## orthorhombic Mg3MoP4 [Pmn21, orthorhombic], -1% uniaxial strain along [100]
HSE06 results
calculated bandgap energy: 1.3 eV

## tetragonal MgTa2Ti [P4/mmm, tetragonal]
optB88-vdW results
calculated bandgap energy: 0.0 eV

## orthorhombic Rb2PtTe2 [Immm, orthorhombic]
DD-RSH-CAM results
calculated bandgap energy: 2.0 eV

## tetragonal Zr2Tl [I4/mmm, tetragonal]
MS1 results
calculated bandgap energy: 0.0 eV

## orthorhombic RbKPdBr4 [Pmmm, orthorhombic], +1.12% shear strain between [001] and [100]
r²SCANh results
calculated bandgap energy: 2.3 eV

## monoclinic ZrTe2S6 [C2/m, monoclinic]
HSE06+D3(BJ) results
calculated bandgap energy: 1.3 eV

## hexagonal Ti2Sn [P63/mmc, hexagonal]
optB86b-vdW+SOC results
calculated bandgap energy: 0.0 eV

## orthorhombic Ba2CaF6 [Immm, orthorhombic]
HSE06 results
calculated bandgap energy: 8.7 eV

## rhombohedral In3Ga3AlAs7 [R3m, rhombohedral]
HSE06 results
calculated bandgap energy: 0.7 eV

## hexagonal MgGeS2 [P63mc, hexagonal]
r²SCAN0 results
calculated bandgap energy: 2.8 eV

## tetragonal MnFe2Ni [I4/mmm, tetragonal], +2% biaxial strain in the (001) plane, other dimensions held
HSE12s results
calculated bandgap energy: 0.0 eV

## cubic Zn2Si [Fm-3m, cubic]
HSE12s results
calculated bandgap energy: 0.0 eV

## B1 CaO, +1% biaxial strain in the (110) plane
HSE06 results
calculated bandgap energy: 5.2 eV
experiment: unstrained CaO (Fm-3m): band gap = 6.9 eV (direct, optical)

## tetragonal Sn5S2Se3 [I4/mmm, tetragonal], on the lattice of Pb5S2Se3
CAM-B3LYP+SOC results
calculated bandgap energy: 2.4 eV

## cubic MnRuRhGe [F-43m, cubic]
r2SCAN results
calculated bandgap energy: 0.0 eV

## orthorhombic Mg2LaPd2 [Fmmm, orthorhombic]
HSE06 results
calculated bandgap energy: 0.0 eV

## rhombohedral NbSn2S6 [R-3, rhombohedral]
HSE06+D3(BJ) results
calculated bandgap energy: 0.0 eV

## triclinic CsRb3H4Se4 [P1, triclinic], -1% uniaxial strain along [100]
r2SCAN results
calculated bandgap energy: 3.1 eV

## wurtzite BP, +0.5% biaxial strain in the (10-10) plane
HSE06 results
calculated bandgap energy: 1.8 eV
experiment: unstrained BP (phase not stated): band gap = 2.1 eV (indirect, approximate)

## tetragonal Rh3Co2 [I4/mmm, tetragonal]
HSE06 results
calculated bandgap energy: 0.0 eV

## monoclinic Ga2AlN2As [Cm, monoclinic]
HISS+SOC results
remark: doubtful
calculated bandgap energy: 0.7 eV

## Ti4CuAg [P4/mmm]
HSE06 results
calculated bandgap energy: 0.0 eV

## monoclinic Ca2Pb3O8 [C2/m, monoclinic], at 5 GPa
HSE06 results
calculated bandgap energy: 2.7 eV

## monoclinic Ta5Cr [C2/m, monoclinic], +2% uniaxial strain along [001], other dimensions held
r²SCAN+rVV10 results
calculated bandgap energy: 0.0 eV